First-principles data

Task: estimate the TASK result for N on C's site with added H near the interface of SiO2 on the polar faces of 4H-SiC (3.9 Å into the 4H-SiC from interface 1, the Si face, (0001), of 4H-SiC against SiO2) (remark: one site in one model; the passivant doesn't stay bonded at the defect; its depth differs with its charge; the same calculation in HSE06 missed its lab check).
Answer: ε(+2/0) − E_VBM, 4H-SiC 0.82 eV